1. orthorhombic Co2PdZn8 [Immm]: r²SCAN plasma frequency ωp 3.24 eV, rms band velocity at the Fermi level 3.97 ×10⁵ m/s, ρ·λ 20.6 ×10⁻¹⁶ Ω m², minimum unscreened plasma frequency 2.76 eV, ωp,max 3.49 eV, product of bulk resistivity and mean free path (ρ0λ) along the optimal axis 18.5 ×10⁻¹⁶ Ω m²